Calculated properties

grossular garnet Ca3Al2Si3O12 by r2SCAN -> D_calc 3.60 g/cm3, E_compound − E_competing phases -28 meV/atom, energy of cohesion 6.39 eV atom⁻¹; vs observed: density = 3.61 g/cm³ (grossular garnet, specific gravity)
Zr3Ni2AlN (space group Fd-3m) by r2SCAN -> E_form -0.98 eV atom⁻¹
rock-salt zirconium mononitride by PBEsol -> E_form -1.93 eV atom⁻¹; vs observed: formation enthalpy = -366 kJ/mol (cubic)
tetragonal Fe4B6O13 (space group I-42m), temperature: 300 by Boltzmann equation in r2SCAN+U (remark: without scattering by spins) -> average lattice thermal conductivity at 300 K (r2SCAN+U) 4.40 W/(m K), κ_lat along the lowest-conductivity axis (T = 300 K, BTE, r²SCAN+U) 4.25 W/(m K), ratio of κph along the most conductive direction to that along the least conductive (300 K, Boltzmann equation, r²SCAN+U) 1.04
cubic barium tin oxide (space group Pm-3m) by r2SCAN -> D_calc 7.16 g/cm3, E_compound − E_competing phases -36 meV/atom, energy of cohesion 5.23 eV atom⁻¹; vs observed: density = 7.24 g/cm³
monoclinic thallium barium lead oxide (TlBa2PbO6) (space group C2/m) by r2SCAN -> D_calc 8.20 g/cm3, E_compound − E_competing phases 83 meV/atom, energy of cohesion 4.29 eV atom⁻¹, density of states at the Fermi level 0.32 per eV per atom
orthorhombic BaTi2O3F4 (space group Fmm2) by r2SCANh (remark: without LO-TO splitting) -> highest optical phonon frequency at Γ 782 cm-1
orthorhombic barium magnesium bismuth antimonide (BaMg2BiSb) (space group Pnma) by r2SCAN -> electronic dielectric permittivity εel (r2SCAN meta-GGA) 10.48
rhombohedral Sr2MgC6O6N6 (space group R-3) by HSE06 -> calculated Eg (direct) 5.80 eV, D_calc 3.33 g/cm3
rhombohedral KNaRuOsO6 (space group R-3) by r2SCAN+rVV10 -> D_calc 5.60 g/cm3, E_compound − E_competing phases 39 meV/atom, energy of cohesion 4.88 eV atom⁻¹
BaThP2 (space group R-3m) by r2SCAN -> incompressibility 67 GPa
monoclinic niobium vanadium oxide (NbV3O8) (space group Cm) by Boltzmann equation in r2SCAN+U (remark: without scattering by spins) -> ratio of κph along the most conductive direction to that along the least conductive (300 K, Boltzmann equation, r²SCAN+U) 1.65, κ_lat along the lowest-conductivity axis (T = 300 K, BTE, r²SCAN+U) 5.22 W/(m K), average lattice thermal conductivity at 300 K (r2SCAN+U) 6.48 W/(m K)
hexagonal Li2Te (lithium telluride) (space group P63/mmc), (11-21) facet by r2SCAN+D4 -> specific surface energy 0.29 J/m²
Cu2TiO4 (space group Imma) by r2SCAN+U -> atomic volume 10.8 Å^3/atom
rhombohedral Zr6TiN6H2 (space group R3m) by r2SCAN -> incompressibility 238 GPa
Aurivillius-phase SBT (space group Cmc21) by HSE06 -> calculated Eg (direct) 3.81 eV, calculated band gap including spin-orbit coupling 3.78 eV, D_calc 8.60 g/cm3, E_compound − E_competing phases -12 meV/atom; vs observed: band gap = 3.94 eV (photoconductivity), density = 8.785 g/cm³ (orthorhombic layered perovskite, theoretical density from lattice constants)
Sc2O (space group I41/amd) by r2SCAN -> λep⟨(ħω)²⟩ in r²SCAN, including any correction for spin–orbit coupling 292 meV², logarithmic average phonon frequency ω_log in r2SCAN, including any spin-orbit correction 27.0 meV, thermodynamic critical magnetic field at 0 K 0 mT
tetragonal SiSe2 (silicon diselenide) (space group I-42d) by HSE06 with spin-orbit coupling -> Eg,dir − Eg (HSE06+SOC) 0.06 eV, HSE06 band gap reduction due to spin-orbit coupling 0.07 eV
rhombohedral rhenium technetium nitride (Re2Tc2N) (space group R-3m) by a learned potential, on a structure that the potential relaxed and DFT didn't -> mean atomic volume of the structure optimised with a machine-learned potential and not with DFT 12.49 Å^3/atom, formation energy from a machine-learning potential on its own relaxed structure without DFT relaxation -0.037 eV atom⁻¹, ΔE_MLIP vs. competing phases (MLIP-relaxed, not DFT-relaxed) 62 meV/atom
rhombohedral AlGeTe (space group R-3m), (0001) facet by r2SCAN+rVV10 -> specific surface energy 0.12 J/m²
triclinic Rb4Hf4Ge3O16 (space group P1) by r2SCANh -> static dielectric constant κ 8.6
cubic NaBi3 intermetallic (space group Pm-3m) by r2SCAN+rVV10 -> incompressibility 47 GPa
cubic zinc manganese indium oxide (ZnMnIn4O8) (space group F-43m), temperature: 300, grain: 50 by Boltzmann equation in r2SCAN+U (remark: without scattering by spins) -> orientation-averaged phonon thermal conductivity at T = 300 K from r²SCAN+U Boltzmann transport calculations 15.23 W/(m K), κ_lat along the lowest-conductivity axis (T = 300 K, BTE, r²SCAN+U) 15.23 W/(m K), ratio of κph along the most conductive direction to that along the least conductive (300 K, Boltzmann equation, r²SCAN+U) 1.00, average lattice thermal conductivity at 300 K for a grain size of 50 nm (r2SCAN+U) 5.4 W/(m K)
rhombohedral K2Na2Ta3WO12 (space group R3m) by r2SCAN -> α²F-weighted log-average phonon energy from r2SCAN 29.0 meV, electron–phonon coupling constant times mean square phonon energy in r2SCAN 515 meV²